Hf2 N6 Nb3 Ta1 (P3m1, #156), Ti-for-Hf substitution (TiHf) (site 1 of 2), 1 in 8 by BEEF-vdW → electronic density of states near the Fermi level (within about 0.4 eV) 0.278 states/eV per atom
C6 Hf1 Ta5 (P-3m1, #164), neutral Ta vacancy (VTa) (site 2 of 3), 48-atom cell by MS1 → electronic density of states near the Fermi level (within about 0.4 eV) 0.273 states/eV per atom
In1 Pt3 Sr2 Zn4 (C222, #21) by HISS → electronic density of states near the Fermi level (within about 0.4 eV) 0.301 states/eV per atom
C1 N1 Nb2 (Cmc2_1, #36) by HSE03 → electronic density of states near the Fermi level (within about 0.4 eV) 0.444 states/eV per atom
ScFeCo2C (P4/mmm) by HISS → electronic density of states near the Fermi level (within about 0.4 eV) 0.152 states/eV per atom, spin polarisation in the vicinity of the Fermi level -8.32 %, largest local spin magnetic moment μ_spin 2.565 μ_B
Al2 C5 Hf2 Ti2 (R-3m, #166), neutral Ti vacancy (VTi), 33-atom cell by PBEsol → electronic density of states near the Fermi level (within about 0.4 eV) 0.201 states/eV per atom
NpS2 (P4/nmm), P substituting for S (8-fold site), 1 in 16 by r2SCAN → electronic density of states near the Fermi level (within about 0.4 eV) 0.791 states/eV per atom, spin polarisation in the vicinity of the Fermi level 83.65 %, total spin moment ms of the cell 29.52 μ_B, largest local spin magnetic moment μ_spin 3.515 μ_B
BaZnIn (C2/m) by optB88-vdW → electronic density of states near the Fermi level (within about 0.4 eV) 0.689 states/eV per atom